First-principles data

r²SCAN+rVV10 gives initially adsorbate-free hexagonal La2O3(0001) bearing 3.3 adsorbed HBr per nm² (surface unit cell of 1.20 nm²) (remark: a rebuilt layer, which a real surface needn't reach) a mean Bader charge (added H bonded to 1 O) of 0.57 e and a mean H-O bond length (added H bonded to 1 O) of 0.963 Å.

r²SCAN+rVV10 predicts that O adsorbed on clean Nb(110), coverage 4.3 nm⁻² (surface unit cell of 0.92 nm²) has a mean Bader charge (added O bonded to 3 Nb) of -1.24 e and a mean O-Nb bond length (added O bonded to 3 Nb) of 2.044 Å.